Computed values

Sr5BaS2Se4 (space group Cm) was studied in DFT-LDA (remark: doubtful: it includes the strain energy of another functional's geometry), where its mixing enthalpy with respect to P-3m1 Ba3SSe2 and P-3m1 Sr3SSe2 equals 8.294 meV per atom.